First-principles data

Task: estimate the r2SCAN on r2SCAN+rVV10 geometries result for an N atom (bonded to 2 H and N, and to Zn of the surface; donating an H bond to O; one of 2 alike) of intact adsorbed N2H4 on hydroxylated wurtzite ZnO(0001) with a bridging OH density of 5.6 × 10¹⁴ cm⁻² (coverage 0.92 per nm²) (remark: the slab has an unscreened polarization field; a bond of the surface opens).
Answer: Bader charge of N (ground state) -0.88 e, Bader charge of N (with the core hole, counting its charge) -0.94 e, adsorbate's gain of Bader electrons with the core hole (which overstates the charge transfer) 0.30 and range of the initial-state N 1s shifts over the like atoms (highest less lowest) 0.14 eV

Task: estimate the RPBE//rev-vdW-DF2 result for the reaction Ti(CH3CH(CH3)O)4* → TiO(CH3CH(CH3)O)3* + CH3CHCH3* on N/Ti-terminated TiN(100) (remark: this method puts whole depositions too far uphill).
Answer: reaction energy (each species adsorbed separately) -0.64 eV

Task: estimate the r2SCAN+rVV10 + harmonic transition-state theory on rescaled r2SCAN geometries and vibrations result for interstitial Cl diffusion in AlV2C (P63/mmc) (in the fastest direction, within the (001) plane) (remark: not checked against measurements; one saddle of the network is mostly a move of host atoms, with an assumed prefactor; most of the impurity would be trapped at vacancies, so a measured diffusivity would be lower).
Answer: log10 of the diffusivity in m²/s (100 °C) -31.7, log10 of the diffusivity in m²/s (400 °C) -20.3, log10 of the diffusivity in m²/s (800 °C) -15.0, activation energy of diffusion (Arrhenius slope at 400 °C) 1.89 eV and log10 of the diffusion prefactor D0 in m²/s (400 °C) -6.1

Q: What does PBEsol give for Sr- and W-codoped o-Hf0.5Zr0.5O2 (Pca2₁), Sr at 6.25% and W at 6.25% of the cation sublattice (stress-free, one quasi-random Hf14Zr14Sr2W2O64 cell) (remark: not checked against measurements)?
A: The Hill bulk modulus is 191 GPa and the Hill shear modulus is 95 GPa.

Task: estimate the r2SCAN result for the coherent Ir(111)/Ru(0001) interface doped with Mn (most stable site, one solute atom per 0.77 nm², matched at 1:1 surface cells, rotated by 0°, Ru strained by 0.5% and 0.5%) (remark: an idealized interface, with no sites tried inside the Ru).
Answer: shortest Mn-Ir distance from the solute 2.70 Å, Bader charge of the Mn solute 1.00 e, Hirshfeld magnetic moment of the Mn solute 3.44 μB and Voronoi volume of the Mn solute 14.2 Å³

Task: estimate the HSE06 on r2SCAN geometries result for an O atom (bonded to 2 In and 1 Zn at 1.90 to 2.10 Å) in amorphous oxide with a metal composition of In:Ga:Zn = 3:2:1 (defect-free, quenched sample 6) (remark: such values missed their lab check; a learned potential made the glass).
Answer: quadrupole coupling C_Q of ¹⁷O 4.71 MHz

Task: estimate the LAK on r2SCAN geometries result for β-Ga2O3 (C2/m) with substitutional Y_Ga at a concentration of 3.2×10²¹ cm⁻³ (8.33% of Ga sites) (periodic array of neutral dopants, site beside 6 O, at the undoped r2SCAN lattice, no spin-orbit coupling) (remark: not checked against measurements).
Answer: calculated band gap of the undoped host 3.246 eV and calculated gap between the doped cell's filled and empty bands (at the sampled k-points) 3.578 eV

Task: estimate the r2SCAN result for an O atom (bonded to 2 Ga and 1 Zn; 3.42 Å from the defect) at interstitial H (charge -1; as H on metal; nearest metals Ga at 1.5 Å, Zn at 2.8 Å, Zn at 2.9 Å, Ga at 3.1 Å and Ga at 3.2 Å) in amorphous Ga-Zn oxide (Ga:Zn = 1:1) (remark: not checked against measurements; a learned potential made the glass; usually not the lowest form at this charge; without the cell's charged background, about 0.2 eV higher per unit of positive charge; with the core hole its sign may differ).
Answer: initial-state O 1s binding-energy shift (relative to its element's mean in the defect-free film) -0.03 eV and initial-state O 1s binding-energy shift (relative to the same atom without the defect) 0.00 eV

Task: estimate the PBEsol ΔSCF on r2SCAN+rVV10 geometries result for an F atom (bonded to W, and to Ta of the surface; F-W 2.02 Å, F-surface Ta 2.33 Å) of intact adsorbed WF6 on bare cubic TaN(100), distorted (coverage 0.65 per nm²) (remark: its lab check passed, but had no case like this; the thin slab distorts; the surface is metastable, as it has a lower form; a lower magnetic state wasn't used; the slab is probably too thin, so it may be 0.4 eV off; a bond of the surface opens).
Answer: core-level F 1s binding energy (from the Fermi level, calibrated to one measured line) 684.39 eV

Q: What does r2SCAN on HSE06 geometries give for N on O's site next to Sc on Hf's site in HfO2 (Pca21) (charge +3, spin 1/2, on the O site with 3 Hf at a mean 2.10 Å, about C1 symmetry, nucleus: O with 1 N at 1.35 Å, 1 Sc at 2.27 Å and 2 Hf at 2.30 to 2.43 Å, 1.35 Å from the atom with the most spin) (remark: the electron may be partly the host's own; in a test radical the isotropic part was over 25% off the all-electron value)?
A: The isotropic ¹⁷O hyperfine coupling a is -26.3 MHz and the axial ¹⁷O hyperfine coupling b (A∥ = a + 2b) is -26.6 MHz.

Task: estimate the HSE06-D3(BJ)//r2SCAN+rVV10 result for the reaction Si(SiH3)4(g) + H* → Si(SiH3)3* + SiH4(g) (exchange with a surface group; the two bonds swap partners) at a surface Si atom on H/Si(001)-(2×1) surface (2.36 nm² cell) (remark: its k-points omit Γ, so the gap may be too wide).
Answer: calculated gap of the thin slab with its surface states (before the step) 2.40 eV, highest occupied level of the slab (before the step, relative to vacuum) -5.62 eV, lowest unoccupied level of the slab (before the step, relative to vacuum) -3.22 eV, calculated gap of the thin slab with its surface states (at the transition state) 1.97 eV, calculated gap of the thin slab with its surface states (after the step, with any gaseous product gone) 2.40 eV and highest occupied level of the slab (after the step, with any gaseous product gone, relative to vacuum) -5.63 eV

Task: estimate the HSE06 on r2SCAN geometries result for an O atom (bonded to 1 In and 3 Zn at 1.88 to 2.17 Å) in amorphous oxide with a metal composition of In:Ga:Zn = 2:1:3 (defect-free, quenched sample 4) (remark: such values missed their lab check; a learned potential made the glass).
Answer: quadrupole coupling C_Q of ¹⁷O -2.13 MHz